Computed values

compound  symmetry  case  functional  remark  result
reaction Ir(acac)3(g) + 11 HCOOH(g) → Ir(s) + 2 CO2(g) + 24 CO(g) + 43/2 H2(g)  -  acac: acetylacetonate  optB88-vdW//rev-vdW-DF2  this method missed its lab check, putting depositions too far uphill  electronic contribution to the reaction energy 29.26 eV; ΔG_rxn (200 °C, each gas at 1 bar) 0.03 eV; ΔG_rxn (300 °C, each gas at 1 bar) -4.87 eV; ΔG_rxn (400 °C, each gas at 1 bar) -9.80 eV
one Cl atom on free-standing monolayer h-BN with a four-atom hole (one B and its three neighbours)  -  -  r2SCAN+rVV10  r2SCAN+rVV10 missed the one such barrier measured; bonds of the sheet break open; only between two bound sites, not for getting free; leaving the opening costs more  activation energy for crossing the sheet from the site where it lands 0.89 eV
wurtzite GaN  P63mc  F on N's site next to Sc on Ga's site, net spin 0 μB at charge +2 and 1 μB at charge +1  DD-r2SCAN  one charge is never the lowest (negative U); one vibration describes it poorly; such values missed their lab check  HR factor, q = +2, starting at the q = +1 geometry 49; accepting-mode phonon energy ħΩ for charge state +2, along the +2/+1 configuration coordinate 30 meV; accepting-mode phonon energy ħΩ for charge state +1, along the +2/+1 configuration coordinate 31 meV; FWHM at 0 K of the luminescence from hole capture by a centre of charge +1 0.49 eV
near-interface oxygen vacancy in the a-Al2O3/ZnO(11-20) stack  -  within a-Al2O3, 5.3 Å beyond interface 2, first shell of 3 Al  DFT-r2SCAN  one site in one model; shallow levels aren't counted; a nearby site is lower; a lower state of another sort isn't counted; a lower structure may be missing  q (E_VBM ≤ E_F ≤ E_CBM, ZnO) 2 e
AlN(10-10) with NH2 and H coadsorbed on all surface Al and N sites, respectively (one per site)  -  reaction N-H* + N-Al(NH2)2* → (N)2Al(NH2)* + NH3 (condensation; following N-H* + AlMe3 → N-AlMe2* + CH4 and then N-AlMe2* + NH3 → N-AlMe(NH2)* + CH4 and then N-AlMe(NH2)* + NH3 → N-Al(NH2)2* + CH4; the grafted Al is bonded to one N and one NH2 of the surface), cell area 0.93 nm²  r2SCAN+rVV10  not checked against measurements; may be largely strain; the path ends above the lowest product, and the step's own rise may be far lower  overall ΔE‡ including the desorption step (greatest rise from any state to any that follows it) 2.69 eV
hydroxylated monoclinic HfO2(-111), with 2.3 terminal OH and 2.3 bridging OH per nm²  -  band of the bend of OH bonded to two Hf (the 4th highest in wavenumber of 4 such; one mode per cell) at the reacting site before the step O-H* + O-MoO2Cl* → (O)2MoO2* + HCl (earlier: MoO2Cl2 binds at O-H and loses Cl as HCl), 1.3 nm² cell  rev-vdW-DF2  not checked against measurements; other bonds also changed, which the equation doesn't show; less sure, as it couples to atoms that were held  IR intensity per cell with the field normal to the surface 11 km/mol
product complex of the gas-phase abstraction Sb(N(CH3)2)3 + O → Sb(CH3NCH2)(N(CH3)2)2 + OH  -  2S+1 = 3  PW6B95-D3(BJ)//ωB97X-D3(BJ)  not checked against measurements  enthalpy change from the free reactants at 298 K -219.9 kJ mol⁻¹
cyclo[C(CH)CCHCHCH] adsorbed on Al-terminated Ni2Al3(10-11)  -  -  RPBE//rev-vdW-DF2  the same calculation in rev-vdW-DF2 missed its lab check  formation energy referenced to gas-phase CH4 and H2 7.73 eV
O vacancy near the interface of Hf0.5Zr0.5O2 on SiO2 on Si(001)  -  4.6 Å into the amorphous Hf0.5Zr0.5O2 from interface 2, the first interface of SiO2 with Hf0.5Zr0.5O2, at a site bonded to 2 Hf + 1 Zr, Fermi level at the VBM of Si, against O2 molecules  HISS  one site in one model; not converged with the cell's size; a lower structure may be missing; not checked against measurements  E^f (q = +2) 3.39 eV
amorphous Ga-Zn oxide (Ga:Zn = 1:2)  -  O atom (bonded to 4 Zn at 1.89 to 2.10 Å), defect-free, quenched sample 6  LAK on r2SCAN geometries  such values missed their lab check; a learned potential made the glass  C_Q(¹⁷O) 2.78 MHz
addition MoO2(acac)2(g) + HCHO(g) → Mo(HCOO)(acac)2(OH)(g)  -  acac: acetylacetonate  ωB97M-V//ωB97X-D3(BJ)  not checked against measurements  enthalpy of the transition state at 298 K relative to the separated reactants for step 2 of 2 on the triplet pathway 162.7 kJ mol⁻¹
NH2/NH-terminated β-Si3N4(0001) (6.0 NH2 nm⁻², 6.0 NH nm⁻²)  -  band of the wag of NH2 bonded to Hf and Si (the 4th highest in wavenumber of 4 such; one mode per cell) at the reacting site after the step N-H* + HfBr4 → N-HfBr3* + HBr, 1.5 nm² surface cell  r2SCAN+rVV10  not checked against measurements; the product may have lower forms; less sure, as it couples to atoms that were held  IR intensity per cell with the field normal to the surface 7.4 km/mol
wet-etch step hydrolysing the Si-H bond of SiH(GeH3)2-H (SiGe cluster model) with water and assisting H3PO4  -  3 extra explicit H2O, [etchant] = 1 M, direct route, no adduct  LC-ωPBE-D3(BJ)/SMD//B3LYP-D4  this method missed its lab check; the change with temperature is unreliable  log10 of the Eyring rate constant per bond (s⁻¹) at 80 °C and 1 M etchant -8.6; log10 of the Eyring rate constant per bond (s⁻¹) at 160 °C and 1 M etchant -6.4
near-interface Ga dangling bond with three As back-bonds at HfO2/GaAs(110)  -  1.0 Å into the GaAs from interface 2, the lower (110) face of GaAs against HfO2, total charge 0, reaction: Ga• + HCl → Ga-Cl + H  HISS  one path at one site in one model; the released atom ends up bonded, not free; an end point may not be fully relaxed; not checked against measurements  energy of the initial state with respect to the neutral dangling bond plus free HCl 1.20 eV; transition-state energy relative to the isolated neutral dangling bond and gas-phase HCl 1.69 eV; FS energy referenced to the separated reactants, neutral dangling bond and gas-phase HCl 0.11 eV
glassy In2O3  -  O atom (bonded to 4 In; 3.75 Å from the defect) at an O vacancy (charge 0; the missing O was bonded to 3 In; nearest metals In at 1.8 Å, In at 2.0 Å, In at 2.6 Å, In at 3.5 Å and In at 3.8 Å)  HSE06 on r2SCAN geometries  such values missed their lab check; a learned potential made the glass; the structure isn't a minimum in HSE06  C_Q(¹⁷O) 3.93 MHz
rhombohedral lithium metaniobate  R3c  substitutional Si on the O site (Si_O)  DFT-HSE06  a charge may not be stable; the host's gap is unsure  (2-/-) defect level below the bottom of the conduction band 0.14 eV